1. HfNbN2 (hafnium niobium nitride) (P-6m2), neutral interstitial C atom, 48-atom cell: r2SCAN+SOC D(E) averaged from about 0.4 eV below to about 0.4 eV above EF 0.278 states/eV per atom
2. Mg-Rh-Zn compound Mg3Rh2Zn4 (C2/m), (001) facet, 7.7 Å film: optB88-vdW D(E) averaged from about 0.2 eV below to about 0.2 eV above EF 0.393 states/eV per atom
3. CsRbCd2P2 (cesium rubidium cadmium phosphide) (P-3m1): DFT-r2SCAN harmonic mean of the directional hole effective masses 0.135 m₀
4. AgAlSiO4 (I-4), B substituting for Si, 1 in 5: DFT-r2SCAN cell length a 4.932 Å, c lattice constant 7.510 Å, average distance from the dopant site to its 4 nearest neighbors 1.478 Å, ΔV_atom/V_atom -3.746 %